1. Pb$_{4}$(CO$_{3}$)Br$_{6}$·H$_{2}$O (P2$_{1}$/m, monoclinic), (001)-oriented surface: HSE06, with the vacuum from r2SCAN+rVV10 depth of the HSE06 conduction band edge below the vacuum level at the most stable surface 3.43 eV
2. Ge4(CO3)Cl6·H2O (P21/m), (001) surface: HSE06, with the vacuum from r2SCAN+rVV10 depth of the HSE06 conduction band edge below the vacuum level at the most stable surface 2.81 eV